antiparallel bilayer of CdI2-structured CaCl2 translating from AbC AcB to AbC BaC stacking, sites lettered from the bottom, anions in capitals
functional: rev-vdW-DF2
remark: the same calculation in r2SCAN+rVV10 missed its lab check
shear domain-wall width w from the Frenkel-Kontorova (FK) model: 2.93 nm

a parallel bilayer of GaSe-type GaTe sliding from AbbA BccB to AbbA CaaC stacking, sites lettered from the bottom, anions in capitals
functional: r²SCAN+rVV10
remark: this method missed its lab check
shear domain-wall width w from the Frenkel-Kontorova (FK) model: 4.35 nm

bilayer of SnSSe (S-Sn-Se from the bottom) on SnSSe (Se-Sn-S from the bottom) sliding from AcB CaB to AcB AbC stacking, sites lettered from the bottom, anions in capitals
functional: rev-vdW-DF2
remark: the same calculation in r2SCAN+rVV10 missed its lab check; sensitive to the choice of valence shells
shear domain-wall width w from the Frenkel-Kontorova (FK) model: 3.15 nm